Calculated properties

[SCAN+rVV10] MoCr7 intermetallic (#139), biaxially strained by -2% in the (001) plane: mean atomic volume = 11 Å^3/atom
[PBEsol] AgGeNS (C2/c): mean atomic volume = 20 Å^3/atom
[r²SCAN] CrPd2Ni3P3 (chromium palladium nickel phosphide) (#38): mean atomic volume = 12 Å^3/atom
[optB88-vdW] TaRu2RhAl2 intermetallic (#99): N(E) within ~0.2 eV of EF = 0.498 states/eV per atom
[N12] RbB2NbO6 (#148): GH = 29.99 GPa, VRH-averaged elastic modulus E = 74.94 GPa, elastic stiffness coefficient c11 = 212.7 GPa, elastic stiffness coefficient c12 = 34.27 GPa, elastic stiffness coefficient c13 = 34.47 GPa
[r²SCAN] In2Ti6CN (#225): mean atomic volume = 15 Å^3/atom
[r²SCAN] ordered NbW0.5Mo0.5 (#225): electrical resistivity at 300 K = 5 μΩ-cm
[HSE12s] Sc3S4 (scandium sulfide) (#12): mean atomic volume = 20 Å^3/atom
[PBEsol] TiSi3C4 (#160) (remark: without LO-TO splitting): highest phonon wavenumber at q = 0 (without LO–TO splitting) = 854 1/cm
[PBEsol] B-ditantalum pentoxide, biaxially strained by -1% in the (001) plane: ε(0) = 31; vs expt.: unstrained Ta2O5 (phase not stated): static permittivity 25 (bulk material)
[r2SCAN+D3(BJ)] Pt3SSe3Te2 (#156): mean atomic volume = 22 Å^3/atom
[PET-OMat-S (machine-learned potential)] ordered Mg0.4Cd0.2Hg0.2Zn0.2S (#8): θD^el = 257.5 K
[BLYP] NbPtCu2 intermetallic (#123): mean atomic volume = 16 Å^3/atom
[vdW-DF-cx] VZn3 intermetallic (#63): N(E) within ~0.2 eV of EF = 0.612 states/eV per atom, spin polarization around the Fermi energy = -18.95 %, largest atomic spin magnetic moment = 0.654 Bohr magnetons
[r2SCAN+D3(BJ)] TiSi5C6 (P3m1): ε(0) = 13
[r²SCAN] MnPtF6 (manganese platinum fluoride) (#148), +3% [11-20] uniaxial strain, lateral dimensions fixed: largest normal-mode wavenumber at the simulation cell's Brillouin-zone center = 586.1 1/cm, largest atomic spin magnetic moment = 4.241 Bohr magnetons, E_strained − E_unstrained = 1.651 meV atom⁻¹, applied uniaxial stress (σ > 0 for tension) = 1.301 GPa